| formula | symmetry | system | functional | remark | result |
|---|---|---|---|---|---|
| V3NiY4O16 | No. 21 | - | r2SCAN+U | - | largest atomic moment 0.62 μB; magnetisation 0.00 T; lead of parallel spins over the best other order -2 meV per magnetic atom |
| HfY2S5 | No. 62 | (011) slab | r2SCAN | - | surface energy 0.68 J/m2 |
| Mg3CdTe4 | P-43m | (110) surface | r2SCAN+rVV10 | - | surface energy 0.45 J/m2 |
| ZrSn3O8 | P2/m | - | HSE06 | - | calculated least direct gap 3.39 eV; calculated band gap with spin-orbit coupling 3.39 eV |
| InGa2AlO6 | Pna21 | - | r2SCAN | - | density 5.89 g/cm³; energy above competing phases 40 meV/atom; cohesive energy 5.17 eV/atom |
| Ac2O2S | No. 164 | - | G0W0 from r2SCAN | - | least direct gap by G0W0 from r2SCAN 4.80 eV; excess of the least direct gap over the band gap by G0W0 from r2SCAN 0.17 eV |
| HgOS | No. 4 | - | HSE06 | - | calculated least direct gap 1.98 eV |
| ordered Sr0.5Ca0.5Te0.5Se0.5 | No. 129 | - | the study of doping limits (r2SCAN+rVV10, against HSE06's band edges) | - | n-type doping limit below the conduction-band bottom -1.27 eV; p-type doping limit above the valence-band top -0.50 eV; higher doping limit -0.50 eV |
| Pd8Fe3 | No. 12 | - | r2SCAN | - | net magnetic moment 1.11 μB/atom |
| ZrGe8Si3Se24 | C2 | (201) surface | r2SCAN+rVV10 | perhaps lowered by a distortion | surface energy 0.57 J/m2 |
| Pr2TeF4 | No. 166 | - | r2SCAN+rVV10 | - | density 6.67 g/cm³; energy above competing phases -12 meV/atom |
| Y4GeSe8 | F-43m | - | r2SCAN+rVV10 | - | formation energy -1.59 eV/atom |
| Ru3CoSi4 | No. 229 | - | r2SCAN | - | volume 12.1 Å³/atom |
| Ga4Sb2O9 | No. 55 | - | a fit to the RPA's screening (on r2SCAN's bands) | - | inverse range of the screening 1.37 Å⁻¹ |
| BiLi7Te2 | No. 71 | - | HSE06 | - | calculated band gap 1.66 eV |
| Rh2Pt2La7KTe6 | No. 164 | - | r2SCAN+rVV10 | - | volume 30.7 Å³/atom |
| Pt3CuAg5 | Cmcm | (001) surface | r2SCAN+rVV10 | - | work function 4.89 eV |
| RhPbBi | Fmmm | (100) surface | r2SCAN | - | work function 3.91 eV |
| Al2Ga7Ti8Li2Na | No. 63 | - | r2SCAN+rVV10 | - | density 4.78 g/cm³; energy above competing phases 19 meV/atom; cohesive energy 4.07 eV/atom; states at Fermi level 0.58 per eV per atom |
| Ag23AuBO32As7 | No. 1 | - | r2SCAN | - | density 6.85 g/cm³; energy above competing phases 31 meV/atom; cohesive energy 3.67 eV/atom |
| CuPS | Pna21 | - | r2SCAN | - | formation energy -0.26 eV/atom |
| Ta2PbPS2 | No. 187 | - | r2SCAN | - | shear modulus 34 GPa; Young's modulus 91 GPa |
| SnRu6Ta5 | No. 10 | - | r2SCAN | - | formation energy -0.37 eV/atom |
| CdMgBa3Sb2Te2 | No. 160 | - | G0W0 with spin-orbit coupling | - | calculated band gap 1.31 eV |
| (C16H17ONSe)(C16H17O2N) | P1 | (1-10) surface | r2SCAN+D4 | - | surface energy 0.14 J/m2 |
| LiBa2OsO6 | Fm-3m | - | r2SCAN+U | - | formation energy -2.21 eV/atom |
| RbHf12B16Bi7 | No. 156 | - | r2SCAN+rVV10 | - | shear modulus 37 GPa; Young's modulus 91 GPa |
| Hf3CaN4 | No. 65 | - | PBEsol | - | surface energy of the lowest termination of the easiest face 1.02 J/m²; work function of the lowest termination of the easiest face 1.53 eV |
| YSiTe3 | No. 2 | - | r2SCAN+rVV10 | - | density 4.93 g/cm³; energy above competing phases -21 meV/atom; cohesive energy 4.25 eV/atom |
| Pt3ZnO6 | No. 65 | - | r2SCAN | - | shear modulus 68 GPa; Young's modulus 186 GPa |
| W2O3 | No. 167 | (10-17) slab | r2SCAN+U | may be polar | surface energy 1.89 J/m2 |
| CaNa2Si3B3 | No. 193 | - | r2SCAN | - | density 2.38 g/cm³; energy above competing phases 109 meV/atom; cohesive energy 4.27 eV/atom; states at Fermi level 0.16 per eV per atom |